* Ge₂Te₃ in No. 12: r2SCAN+D4 sliding energy barrier 2.78 meV Å⁻²
* Na₃HfNbSi₃O₁₂ in No. 9: r2SCAN+rVV10 total magnetic moment per atom 0.0 μB per atom
* Li₂IrAl in No. 216: r2SCAN calculated density 7.38 g/cm3, ΔE vs. competing phases 35 meV/atom, cohesive energy of the solid 3.96 eV/atom, N(E_F) 0.27 per eV per atom
* Mg₄Sb₂O₉ in No. 165: a fit to the RPA's screening (on r2SCAN's bands) range-separation parameter of the model dielectric function 1.43 Å⁻¹
* CrBe15Si16As32 in I-4: r2SCAN modulus of rigidity 54 GPa, modulus of elasticity 134 GPa
* Ca₂GaPN₄ in No. 82, (211) surface plane: r2SCAN (remark: may be polar) surface energy σ 1.6 J/m²
* SrAg₄Ga₈ in No. 139: r2SCAN V/N 19 Å³/atom
* ZrPdSn in No. 216: r2SCAN with spin-orbit coupling spin-orbit split-off energy Δ_SO (r2SCAN) 0.120 eV, r²SCAN spin-splitting energy ΔE at the VBM 0.000 meV, r2SCAN spin splitting at the conduction band minimum 4 meV, r2SCAN k-linear spin-splitting coefficient at the CBM 0.20 eV Å, Rashba-like share of the spin pattern at the bottom of the conduction band (r2SCAN meta-GGA) 0.00 %